Computed values

Within r²SCAN+U, Na2CrMoO4 in P2/m is found to have a heat of formation of -2.12 eV/atom.
Mn8Rh7Cu in Pm-3m was studied in r²SCAN+rVV10, where its heat of formation equals -0.41 eV/atom.
Ca3RuCu2 in Cmcm was studied in r2SCAN meta-GGA, where its heat of formation equals -0.04 eV/atom.
Sn7Ge3 in P-3 was studied in r2SCAN meta-GGA, where its heat of formation equals 0.06 eV/atom.
Within r²SCAN+rVV10, GeSbSe4 in C2/m is found to have a heat of formation of -0.23 eV/atom.
Nb3SbS6 in P-1 was studied in r²SCAN+rVV10, where its heat of formation equals -1.12 eV/atom.
La3O4 in P-3m1 was studied in r2SCAN meta-GGA, where its heat of formation equals -3.42 eV/atom.
Within r2SCAN meta-GGA, ZnBeMo2N4 in P3m1 is found to have a heat of formation of -0.66 eV/atom.
Within r²SCAN+rVV10, TiCu3P2 in P2/m is found to have a heat of formation of -0.44 eV/atom.
Na3Y2TiSe6 in P-3m1 was studied in r2SCAN meta-GGA, where its heat of formation equals -1.77 eV/atom.
Within r2SCAN meta-GGA, Ti2N2S in P63/mmc is found to have a heat of formation of -1.61 eV/atom.
Within r2SCAN meta-GGA, BeBH4 in C2/m is found to have a heat of formation of -0.05 eV/atom.
Ba2CuTe3 in Cmcm was studied in r2SCAN meta-GGA, where its heat of formation equals -1.42 eV/atom.
Within r2SCAN meta-GGA, TiNbN2 in R-3m is found to have a heat of formation of -1.54 eV/atom.
Within r2SCAN meta-GGA, SrGa2GeSiO8 in P21/c is found to have a heat of formation of -2.49 eV/atom.
CuHfMoS4 in Imma was studied in r2SCAN meta-GGA, where its heat of formation equals -1.12 eV/atom.
V2MoSe6 in P63/mmc was studied in vdW-DF-cx, where its heat of formation equals -0.72 eV/atom.
Al2SiO5 in Pbam was studied in r2SCAN meta-GGA, where its heat of formation equals -3.05 eV/atom. Experimentally, Al2SiO5 (phase not stated) has a formation enthalpy of -619.5 kcal/mol (298 K).
(CH3Cl)2(Cl2) in C2/m was studied in rev-vdW-DF2, where its heat of formation equals -0.25 eV/atom.
Co2Zr2TaN5 in C2/m was studied in r2SCAN meta-GGA, where its heat of formation equals -1.09 eV/atom.
CuGa in P-3m1 was studied in r2SCAN meta-GGA, where its heat of formation equals -0.06 eV/atom.
PtOF2 in Pnnm was studied in r²SCAN+rVV10, where its heat of formation equals -1.16 eV/atom.
Zr3Nb2Sn3 in I4/m was studied in r2SCAN meta-GGA, where its heat of formation equals -0.40 eV/atom.
Within r²SCAN+rVV10, SiTeSe in P21/c is found to have a heat of formation of -0.29 eV/atom.